Simulation summary

At the RPBE at r²SCAN's lattice level, O on As's site next to interstitial H in zinc-blende AlAs [F-43m] (charge +2, Cs symmetry, local vibrational mode: the 2nd highest of 7, a bend or wag of H across its bond to O) shows a harmonic wavenumber for a supercell of 64 lattice sites with single-k-point sampling of 1047 cm^-1.
At the HSE06 (relaxed in HSE06) level, interstitial O in amorphous In-Ga oxide (In:Ga = 1:5) (at a site where it rests at charge 0 as a peroxide ion, with O bonded to Ga at 2.00 Å, Ga at 2.09 Å, and O bonded to Ga at 1.87 Å, Ga at 1.99 Å) (remark: a learned potential made the glass; not checked against measurements, and a related check on crystals missed; one site in one model) shows an E<sub>CBM</sub> - E(1-/2-) of 1.94 eV and an E(1-/2-) - E<sub>VBM</sub> of 1.29 eV.
According to PBEsol on HSE06 geometries, the point defect Rh<sub>i</sub> in β-Si<sub>3</sub>N<sub>4</sub> (charge -2, spin 1/2, about C3h symmetry, nucleus: Si with 4 N at 1.72 to 1.74 Å, 6.05 Å from the atom with the most spin, mean of 6 alike) (remark: this charge is never the stable one) has a net unpaired spin inside the atomic Voronoi polyhedron of 0.001 electrons.
According to HSE06 on r²SCAN geometries, an O atom (neighbours Ga at 1.83 Å (which has 3 O), Ga at 1.88 Å (4 O), Ga at 2.00 Å (5 O); 2.79 Å from the defect) at an O vacancy (charge +1; the missing O was bonded to 3 Ga; nearest metals Ga at 1.8 Å, Ga at 1.9 Å, Ga at 2.2 Å, Zn at 2.8 Å and Ga at 3.5 Å) in amorphous In-Ga-Zn-O (In:Ga:Zn = 1:2:1) (remark: not checked against measurements; a learned potential made the glass; this form is never the stable one in HSE06) has a ¹⁷O isotropic hfcc of -52.6 MHz, a principal ¹⁷O HFCC (smallest in magnitude) of -40.6 MHz, a ¹⁷O hyperfine principal value (intermediate in magnitude) of -41.2 MHz and a principal ¹⁷O HFCC (largest in magnitude) of -76.0 MHz.
According to HSE06 ΔSCF on r²SCAN+rVV10 geometries, a surface Ga atom (bonded to 3 As, and to N of the adsorbate; 0.6 Å below the adsorbate-free surface's top heavy atom) beside intact adsorbed NH3 on clean (110)-oriented In<sub>0.5</sub>Ga<sub>0.5</sub>As surface (coverage 0.69 × 10¹⁴ cm⁻²) (remark: its lab check passed, but had no case like this; the alloy is an ordered stand-in; its calibration, in a metal, may not carry over) has an E<sub>B</sub>(Ga 2p3/2) (adsorbate-free surface E<sub>vac</sub> = 0, calibrated to one experimental line) of 1121.85 eV.
According to r²SCAN+rVV10, one Cl2 molecule in OH-containing amorphous SiO<sub>2</sub> (OH/Si molar ratio 1/6, cell composition Si<sub>36</sub>O<sub>75</sub>H<sub>6</sub>) (at rest in the lowest-energy site of one cell, centered 3.11 Å from the nearest atom of the pristine glass, shortest contact Cl–O 2.66 Å) (remark: the glass is a bond-switching model) has a Bader charge q<sub>mol</sub> of the molecule of -0.01 e, an intramolecular bond length of 1.985 Å, a displacement of the most displaced atom of the amorphous host of 0.12 Å and a glass-network distortion energy ΔE<sub>dist</sub> of 0.04 eV.
According to r²SCAN+rVV10, wz-GaN:Mg,Sn with 16.7% Mg and 16.7% Sn as percentages of all cation sites (0 GPa, Ga<sub>32</sub>Mg<sub>8</sub>Sn<sub>8</sub>N<sub>48</sub> quasirandom supercell, single configuration) (remark: not checked against measurements) has a squared thickness-mode coupling factor k_t² of 3.6 %.
According to LAK on r²SCAN geometries, a Ga atom (bonded to 4 O; 3.48 Å from the defect) at an O vacancy holding one H (charge -1; as H on metal; the missing O was bonded to 1 In, 2 Ga and 1 Zn; nearest metals Ga at 1.8 Å, In at 1.9 Å, Ga at 2.3 Å, Zn at 2.3 Å and Ga at 3.5 Å) in amorphous In-Ga-Zn-O (In:Ga:Zn = 3:2:1) (remark: such values missed their lab check; a learned potential made the glass; metals trap two of the electrons, and in HSE06 such forms are almost never as stable as charge +1) has a ⁷¹Ga quadrupole coupling constant (C_Q) of -11.6 MHz.